diamond cubic elemental silicon (#227), Te substitutional paired with an Al substitutional (Te_Si–Al_Si), charge +1, atom: Te with 3 Si at 2.60 Å and 1 Al at 2.69 Å, part of the defect by PBEsol ΔSCF on r²SCAN geometries (remark: such values missed their lab check, which had only other elements; one k-point can split like atoms by about 0.3 eV) => Te 3d BE shift referenced to the tellurium-on-silicon defect with charge +2 -0.51 eV